- Ba2MgBr6 (P21/c): r2SCAN+rVV10 volume 32.0 Å³ per atom